Compound & Symmetry & Case & Theory & Remark & Result \\
\hline
Zn3AuNi(0 1 0) slab & No. 11 & 7.3 Å thick film & HISS+SOC & - & calculated electronic band gap 0.00 eV \\
Cs2PdH4 & P42/mnm & neutral H vacancy (site 2 of 2), 28-atom cell & DD-PBE0 & doubtful & calculated largest eigenvalue gap in the neighborhood of the Fermi level 2.799 eV \\